Calculated properties

With HSEsol, we obtain for the (1 0 0) monoclinic Au-Zn compound AuZn<sub>5</sub> surface in P2<sub>1</sub>/m (thickness t = 7.7 Å) (remark: doubtful: it includes the strain energy of another functional's geometry) a surface formation energy of 1.20 J m-2.
With DFT-HSE06, we obtain for the (11-20) surface plane of hexagonal Pt<sub>2</sub>Zn<sub>4</sub>AlSi (platinum zinc aluminum silicide) in P-6m2 (thickness t = 4.2 Å) a density of states N(E) averaged over approximately E<sub>F</sub> ± 0.2 eV of 0.347 states/eV per atom.
Calculations on the (11-20) surface of InAl4N2P3 in R3m (3.6 Å film) with DFT-HSE06 yield an electron affinity (EA) of 3.34 eV.
With PBEsol+DMFT, we obtain for Ta substituting for Nb (5-fold site) in Hf2Nb2CN2 in Imm2 (25% Ta) a highest long-lived on-site d-electron moment in the paramagnetic (PM) phase of 0.098 μB and a largest unscreened (instantaneous) d-shell local moment of 1.683 μB.
With DFT-r2SCAN, we obtain for monoclinic Mg-Pd-Ag-Au compound Mg<sub>2</sub>Pd<sub>5</sub>Ag<sub>3</sub>Au<sub>2</sub> in Cm a volume of 16.1 Å3/atom.
Calculations on a neutral missing Ge atom (5-fold site) in tetragonal ordered SrPd<sub>2</sub>Ge<sub>1.5</sub>Si<sub>0.5</sub> in P-4m2 (30-atom supercell, elemental reference states) with PET-OMAD-S (machine-learned potential) yield a formation energy E<sub>f</sub> of 1.85 eV.
With DFT (LDA), we obtain for rhombohedral MgSbSe<sub>3</sub> in R-3 a calculated bandgap of 0.81 eV.
Calculations on the (1 0 0) orthorhombic Ca-In compound Ca<sub>2</sub>In<sub>3</sub> surface in Fdd2 (thickness t = 5.4 Å) with MS-PBEl yield a vacuum work function of 3.29 eV.
With v2-sregTM, we obtain for the (001) surface of MnGaSn in I4/mmm (6.1 Å film) a magnetic moment of 1.08 μB per atom.
With DFT-r2SCAN, we obtain for tetragonal Y-Ti-Ga compound YTi<sub>2</sub>Ga<sub>2</sub> in I4/mmm a volume of 19.6 Å3/atom.
With PBEsol+D3, we obtain for the (10-11) surface plane of trigonal Cs<sub>3</sub>Bi<sub>2</sub>Cl<sub>9</sub> (cesium bismuth chloride) in P321 (thickness t = 10.8 Å) an ionization potential (IP) of 6.30 eV.
Calculations on substitutional Ni on the vanadium site in AlB2-type VB<sub>2</sub> (site fraction 1/8) with DFT-HSE06 (remark: doubtful: it includes the strain energy of another functional's geometry) yield an energy of substitution of 3.24 eV.